In-Ga-O in the amorphous phase (In:Ga at. ratio 3:1), O atom (neighbours Ga at 1.92 Å (which has 4 O), In at 2.15 Å (5 O), In at 2.22 Å (6 O), In at 2.23 Å (6 O); 2.71 Å from the defect) at an O vacancy holding one H (charge +1; as H on metal; the missing O was bonded to 2 In and 2 Ga; nearest metals Ga at 2.0 Å, In at 2.1 Å, Ga at 2.3 Å, In at 2.7 Å and Ga at 3.3 Å) by LAK ΔSCF on r2SCAN geometries (remark: not checked against measurements; a learned potential made the glass; without the cell's charged background, about 0.2 eV higher per unit of positive charge) → O 1s chemical shift in binding energy, referenced to the average of all O sites in the defect-free film 0.44 eV
monoclinic HfO2(-111) hydroxylated to 2.3 bridged and 2.3 terminal OH groups/nm², O atom (bonded to H and P; donating an H bond to O; O-P 1.56 Å) of intact adsorbed BuPO3H2, areal coverage of 0.76 per square nanometer by r2SCAN ΔSCF on r2SCAN+rVV10 geometries (remark: not checked against measurements; at best metastable, as a reacted form is lower) → core-level O 1s binding-energy shift (relative to O bonded to H and P in gaseous BuPO3H2) -1.63 eV, initial-state part of the O 1s shift (relative to O bonded to H and P in gaseous BuPO3H2) -0.19 eV, final-state (screening) part of the O 1s shift (relative to O bonded to H and P in gaseous BuPO3H2) -1.44 eV
amorphous HfO2 between TaN(001) electrodes with 4.8 more O per nm², O atom (bonded to 1 Ta at 1.97 Å and 2 Hf at 2.02 to 2.32 Å; 2.1 Å into the amorphous HfO2 from the electrode's outer plane) in a stack by r2SCAN ΔSCF (remark: atoms' shifts narrowly missed their lab check; one small model of the interface; the stack has a lower, rebuilt form; the shift's zero is unsure by a few tenths of an eV) → O 1s XPS chemical shift referenced to the average binding energy of amorphous HfO2 sites 3 to 5.5 Å from the metal -0.42 eV
a-Al2O3-coated a-InGa3Zn2O8, O atom (bonded to 1 Ga at 1.87 Å, 1 Hf at 1.97 Å and 1 Zn at 2.01 Å; bonded to the added Hf; 1.4 Å into the amorphous InGa3Zn2O8 from the interface) at Hf on Ga's site with added H (charge +2; 2.5 Å into the amorphous InGa3Zn2O8 from the interface) in a stack by PBEsol ΔSCF on HSE06 geometries (remark: atoms' shifts narrowly missed their lab check; one small model of the interface; includes a wider rearrangement of the stack) → EB − ⟨EB⟩ for O 1s (average taken inside the amorphous InGa3Zn2O8 without the defect) -0.12 eV, O 1s initial-state shift with respect to the average binding energy in the interior of the amorphous InGa3Zn2O8 without the defect -0.28 eV, core-hole screening part of the oxygen 1s XPS peak shift from the mean position inside the defect-free amorphous InGa3Zn2O8 layer 0.16 eV